ZnAl2S4(110) grown on InGaP2(100) [zincblende (110)]
functional: r2SCAN+rVV10
ideal work of separation (W_sep): 0.690 J/m2
smallest cross-interface atomic separation: 2.34 Å
dipole potential step across the interface: 0.597 eV

BaO2(110) grown on Ag2ZnSiO4(010)
functional: r2SCAN+rVV10
ideal work of separation (W_sep): 0.932 J/m2
smallest cross-interface atomic separation: 2.00 Å
dipole potential step across the interface: -1.86 eV

Cu(100)/monolayer arsenene
functional: r2SCAN+rVV10
work per unit area to rigidly separate the interface: 1.29 J/m2
interface distance d: 2.23 Å
contact work function: 4.68 eV
change in vacuum level upon adsorption of the 2D material: -0.295 eV

Ni(111) on a HfO2(210) (polar orthorhombic hafnia type) substrate
functional: r2SCAN+rVV10
remark: this method failed a lab check: a work of adhesion's change between two substrates
separation work: 1.52 J/m2
adhesion work (no more than twice the surface energy of the metal): 1.52 J/m2
Young's contact angle: 113 degrees

Fm-3m Ag(111) on Fm-3m Rb2O(111)
functional: r2SCAN+rVV10
remark: this method failed a lab check: work of separation
ideal work of separation (W_sep): 0.504 J/m2

bilayer NbFeTe3
functional: r2SCAN+rVV10
remark: this method failed a lab check: work of separation
work of adhesion (Wad): 0.338 J/m2

monolayer BiOI on 1T-TaSe2
functional: r2SCAN+rVV10
work per unit area to rigidly separate the interface: 0.234 J/m2
interface distance d: 3.56 Å
contact work function: 4.84 eV

I4/mmm Bi2O2Se(101) on Pnnm InS(010)
functional: r2SCAN+rVV10 with HSE06 band edges
Ev(Bi2O2Se) - Ev(InS): 1.47 eV
Ec(Bi2O2Se) - Ec(InS): 0.532 eV

CoAl(100) grown on Dy2O3(110)
functional: r2SCAN+rVV10
remark: this method failed a lab check: work of separation
ideal work of separation (W_sep): 2.12 J/m2

Ta3N5(110) on top of AlGaN2(100) [wurtzite (11-20)]
functional: r2SCAN+rVV10 with HSE06 band edges
Ev(Ta3N5) - Ev(AlGaN2): 0.211 eV
Ec(Ta3N5) - Ec(AlGaN2): -1.94 eV

Ta2Se/monolayer α-In2Se3 (octahedral In down)
functional: r2SCAN+rVV10 with HSE06 band edges
remark: this method failed a lab check: a barrier's change between two contacts, against spectra
Ec − EF at the interface: -0.431 eV
EF − Ev at the interface: 1.97 eV

LiH(100) grown on rhombohedral MoS2(0001)
functional: r2SCAN+rVV10
ideal work of separation (W_sep): 0.345 J/m2
smallest cross-interface atomic separation: 2.79 Å
dipole potential step across the interface: -0.170 eV